2H-SiC in P6₃mc, hexagonal, applied [11̄00]–[0001] shear of +1.5% / DFT (PBE) / hole mass (harmonic mean over directions) 0.695 m_e / energy relative to the unstrained cell 1.119 meV/atom / shear stress 2.274 GPa [observed: unstrained SiC (α, hexagonal, P63mc): hole mass 1 m_e]
ordered Zr₀.₇₅Hf₀.₂₅O₂ in P4/mmm, tetragonal, at 6 GPa / r2SCAN+SOC / hole mass (harmonic mean over directions) 0.717 m_e
anti-Ruddlesden-Popper Sr₄P₂O in I4/mmm, tetragonal, +4.5% biaxial strain parallel to (001) / DFT-LDA / hole mass (harmonic mean over directions) 0.422 m_e
ordered ZnSe₀.₅Te₀.₅ in P3m1, trigonal / DFT (PBEsol) / hole mass (harmonic mean over directions) 0.205 m_e / shear modulus (Hill average) 25.24 GPa / Young's modulus (Hill average) 65.82 GPa / elastic constant C11 91.28 GPa / elastic constant C12 41.31 GPa
ordered W₀.₅Mo₀.₅Te₂ in P6̄m2, hexagonal / rev-vdW-DF2 (remark: doubtful) / hole mass (harmonic mean over directions) 1.446 m_e / Poisson's ratio (Hill average) 0.185
HfGeO4 in I-4m2 / DFT (PBEsol) (remark: doubtful) / hole mass (harmonic mean over directions) 3.937 m_e
ordered Ge₀.₁₂₅Si₀.₈₇₅ in R3m, rhombohedral, uniaxial strain ∥ [0001]: +1.5% / DFT (PBEsol) / hole mass (harmonic mean over directions) 0.198 m_e / energy relative to the unstrained cell 2.422 meV/atom / uniaxial stress, positive in tension 2.564 GPa
MgSnO₂ in P4mm, tetragonal, at the lattice parameters of CdSnO₂ / PBE+D3(BJ) (remark: doubtful) / hole mass (harmonic mean over directions) 1.064 m_e
HfGeSiO₆ in P2, monoclinic / DFT (PBE) (remark: doubtful) / hole mass (harmonic mean over directions) 2.635 m_e
monoclinic ZrO2 in P21/c, +1% biaxial strain in the (001) plane / DFT (PBEsol) (remark: doubtful) / hole mass (harmonic mean over directions) 2.566 m_e
ordered ZnS₀.₅Se₀.₅ in P3m1, trigonal, +0.75% biaxial strain parallel to (0001) / PBEsol+D3 / hole mass (harmonic mean over directions) 0.336 m_e
ordered AlSe₀.₅S₀.₅ in P6̄m2, hexagonal, +3% biaxial strain parallel to (0001) / DFT-LDA / hole mass (harmonic mean over directions) 0.443 m_e